[r2SCAN meta-GGA] O-vacancy defect near the interface of an amorphous La₂O₃ film on amorphous SiO₂, 4.6 Å into the amorphous SiO2 from interface 2, at a site bonded to 2 Si (remark: one site in one model; one charge is only metastable; the same calculation in HSE06 missed its lab check): thermodynamic charge-state transition energy (0/-1) measured from the valence band top of amorphous La₂O₃ = 3.84 eV